Compound  Space group  System  Functional  Average volume per atom [Å³/atom]
Ga<sub>3</sub>ZrHf<sub>2</sub>  Cmmm, orthorhombic  under biaxial strain of +2.25% in the (001) plane  DFT (PBEsol)  18.3
RbNaMg2P2  P4mm  -  DFT-LDA  23.6